Simulation summary

At the PBEsol+SOC level, Pt7Co (Fm-3m) (↑↓↑↓ spin stacking of (001) planes) (remark: doubtful) shows a magnetic moment of 0.00 μB/atom.

According to r2SCAN, AgCrHf2 (P4/mmm) has a c13 of 109.9 GPa, a c33 of 151.4 GPa, a c44 of 44.54 GPa, a Poisson's ratio (Voigt–Reuss–Hill average) of 0.365, a longitudinal sound speed in the polycrystalline material of 3.940 km s⁻¹ and a S-wave velocity of the polycrystalline material of 1.818 km s⁻¹.

According to r2SCAN, ordered Ni3Si0.5Ge0.5 (I4/mmm) has a volume of 10.7 Å³/atom.

At the BEEF-vdW level, Al4Pd2Mn (R-3m) (remark: doubtful: it includes the strain energy of another functional's geometry) shows a ΔHf of -0.54 eV per atom.

At the M08-SO level, PbTa2O6 (Pmma) shows a theoretical Eg^dir of 7.287 eV.

According to LAK, Cd3Zr (Pm-3m) has an electronic density of states near the Fermi level (within about 0.2 eV) of 0.806 states/eV per atom and an average band velocity magnitude at EF of 4.066 10⁵ m/s.

At the r2SCAN level, Pb3SSe2 (C2/c) shows a ΔHf of -0.67 eV per atom.

According to HSE06, Au2PtLu3 (P4/mmm) has an electronic density of states near the Fermi level (within about 0.2 eV) of 0.471 states/eV per atom.

According to HSE06, PbCd4S3Te2 (Cm) (at the lattice parameters of Cd4HgS3Te2) has a theoretical Eg^dir of 2.068 eV.

At the PBEsol+DMFT level, Zr3MnO8 (R-3m) shows a highest long-lived on-site d-electron moment in the paramagnetic (PM) phase of 3.079 Bohr magnetons and a largest equal-time local magnetic moment of any d shell of 3.268 Bohr magnetons.

At the HSE06+D3 level, CO2 (Pbcn) (at a pressure of 3 GPa) shows a unit cell dimension a of 4.519 Å, a b of 5.959 Å, a c of 5.539 Å, a ρ of 1.960 g/cc, an avg. NN distance rNN of 1.160 Å and a shortest C–neighbor distance in the first coordination shell of 1.160 Å. Experiment gives CO2 (cubic, Pa-3) at ambient pressure a density of 1.56 g/cm³ (194 K).

At the PBEsol level, Zn5Ir6Al (Immm) shows an electronic density of states near the Fermi level (within about 0.4 eV) of 0.726 states/eV per atom.

At the LDA level, Ta3Fe2Cu (P4/mmm) shows an electronic density of states near the Fermi level (within about 0.2 eV) of 0.825 states/eV per atom, a spin polarisation in the vicinity of the Fermi level of 37.02 % and a highest spin moment of any atom of 0.894 Bohr magnetons.

At the PBEsol+DMFT level, RhNiTe (F-43m) shows a highest long-lived on-site d-electron moment in the paramagnetic (PM) phase of 0.267 Bohr magnetons, a largest equal-time local magnetic moment of any d shell of 1.139 Bohr magnetons and a ratio of the quasiparticle effective mass to the band mass of 1.675.

At the optB88-vdW level, MoWNb2Se8 (Pmm2) (uniaxial strain ∥ [100]: +2.25%, transverse dimensions constant) shows a theoretical VBM–CBM gap of 0.00 eV.

At the EAM (force field) level, ZrAg5 (P4/mmm) (remark: without LO-TO splitting) shows a highest optical phonon frequency at Γ of 191 cm^-1.

At the HSE06 level, WO3 (Pbcn) (+3.6% uniaxial strain along [001], other dimensions held) shows a theoretical Eg^dir of 2.849 eV and a reciprocal of the direction-averaged inverse hole effective mass of 1.648 mₑ. In the lab, unstrained WO3 (P21/c) shows a smallest direct gap of 3.5 eV (direct optical gap, photoelectrochemical).

According to SG4, AlRu5Ti4 (P4/mmm) (remark: doubtful: it includes the strain energy of another functional's geometry) has a ΔHf of -0.75 eV per atom.

According to MACE-MPA-0 (machine-learned potential), Pb3Mg2Se2Te3 (Immm) has a volume of 29.9 Å³/atom.

At the PBEsol level, Y2MnRu2 (Immm) shows a lowest zone-center optical phonon frequency (negative if imaginary) of 108.7 cm^-1.

According to WC, Ga4AuAgLa2 (Amm2) has a theoretical VBM–CBM gap of 0.00 eV.

According to r2SCAN, half-Heusler TiPtGe (F-43m) has a reciprocal of the direction-averaged inverse hole effective mass of 0.609 mₑ.

At the r2SCAN level, Hg3BeS2Se2 (R3m) shows a ΔHf of -0.29 eV per atom.

At the PET-MAD-S 1.6 (machine-learned potential) level, Pb4ZnSSe4 (I4/m) shows a lowest zone-center optical phonon frequency (negative if imaginary) of -126.9 cm^-1.